Formula, Space group, System, Method, E_vac − EF [eV]
BaNiGe₂, Cmcm, "(010) facet, NM calculation", r²SCAN, 3.07
AcPd, Cmcm, (111) facet, r²SCAN+rVV10, 2.95
AcAlSi, P6̄m2, (112̄2) facet, r²SCAN, 3.37
lithium peroxide, Fm3̄m, (210) facet, GGA-PBE, 5.74
Rb₃Cu₈S₆, C2/m, (201) facet, GGA-PBE, 3.53
SrTaN₂, R3̄m, (101̄4) facet, r²SCAN, 1.50
AcRuSi, P4/nmm, (001) facet, r²SCAN, 2.33
TiNiSb, F-43m, "(110) surface, no spin", r²SCAN+rVV10, 4.47